Formula & Space group & Theory & Cell volume per atom [Å³ per atom] \\
\hline
Sc2HfC2I & P63/mmc & DFT (r2SCAN) & 16.5 \\
Sr9C28O6 & P-3 & r2SCAN+rVV10 & 12.0 \\
InSnNb2S4 & R-3m & r2SCAN+rVV10 & 20.7 \\
TlGa26As27 & F-43m & r2SCANh & 22.8 \\